First-principles data

Crystal & System & Functional & Remark & Ga-N distance at the transition state (a bond that the reaction forms) [Å] & C-H distance at the transition state (a bond that the reaction forms) [Å] & Ga-C distance at the transition state (a bond that the reaction breaks) [Å] & N-H distance at the transition state (a bond that the reaction breaks) [Å] & Lower bound on the transition state's imaginary frequency [cm-1] \\
\hline
otherwise adsorbate-free InN(10$\bar{1}$0) surface & reaction Ga(CH3)3(g) + NH2* → NH(Ga(CH3)2)* + CH4(g) (exchange with a surface group; the two bonds swap partners) at a surface In atom, H on an adjacent N, 1.61 nm² surface cell & r2SCAN+rVV10 & the surface rearranged as it relaxed & 1.96 & 1.41 & 2.29 & 1.35 & 1469 \\